DFT results

Formula, Symmetry, Theory, Remark, Formation energy [eV per atom], experiment
Nb4W3Mo2, P-3m1, MS1, -, -0.1, -
BeZnHgSe3, Cm, TM, doubtful: it includes the strain energy of another functional's geometry, -0.5, -
PuI3, P63/m, SCAN+rVV10, doubtful: it includes the strain energy of another functional's geometry, -1.5, "PuI3 (Cmcm): formation enthalpy = -133 kcal/mol, or -1.44 eV/atom (298 K)"
NiAs-type VS, P63/mmc, r2SCAN meta-GGA, -, -1.0, "formation enthalpy = -188 kJ/mol (B8, 298 K)"
Sc6S2OSe6, Imm2, SCAN, doubtful: it includes the strain energy of another functional's geometry, -1.8, -
Sn3MoSe2Te6, P3m1, rev-vdW-DF2, -, 0.0, -
CdZn2Te3, P3m1, DFT (PBEsol), -, -0.4, -
Mn16SiGe, C2/m, r²SCAN+rVV10, doubtful: it includes the strain energy of another functional's geometry, 0.4, -
Na2TcF6, P-3m1, RPA@r²SCAN, -, -2.4, -
NaF2H, R-3m, DFT (PBEsol), -, -2.3, formation enthalpy = -915.1 kJ/mol (298 K)
PdNi4Cu4In3, P3m1, PET-OMat-S (machine-learned potential), -, 0.0, -
Sr2SnS3, C2/c, WC, -, -1.7, -
MgCoPb, P4/nmm, PET-OMat-S (machine-learned potential), -, 0.1, -
Pb2ZnHgTe4, P2/m, HSE06 hybrid DFT, doubtful: it includes the strain energy of another functional's geometry, -0.3, -
CuNi2Se4, C2/m, r2SCAN meta-GGA, -, -0.3, -
Ag4CuAuNb2Te8, I-4m2, DFT (PBEsol), -, -0.2, -